- orthorhombic TiIrO4 (titanium iridium oxide) in Cmmm, Zn_i defect: r²SCAN voltage for one added Zn atom -0.13 V, volume that one added Zn atom takes up 11.9 Å³, change of the cell's net moment with one Zn atom added 1.29 μB
- triclinic HoY3Fe4Ge8O28 in P1, Zn_i defect: r2SCAN+U (remark: 4f moments left out) voltage for one added Zn atom -0.27 V, volume that one added Zn atom takes up 27.9 Å³, change of the cell's net moment with one Zn atom added 2 μB